Computed values

With LAK, we obtain for tetragonal TiNi2Au [P4/mmm, #123] a DOS near E_F (about ±0.2 eV) of 1.195 states/eV per atom and a Fermi-surface average of v_F of 1.969 10⁵ m/s.
Calculations on orthorhombic Al8N2P4SbAs [Amm2, #38] (uniaxial strain ε = -0.75% along [001]) with HSE06 hybrid DFT yield a DOS near E_F (about ±0.4 eV) of 0.026 states/eV per atom.
With HSE06+D3(BJ), we obtain for monoclinic C4F12O5Sb2 [C2/c, #15] (at a pressure of 2 GPa) a theoretical energy band gap of 6.24 eV.
With HSE06 hybrid DFT, we obtain for orthorhombic SnGe5C2 [Pmm2, #25] a theoretical energy band gap of 0.00 eV.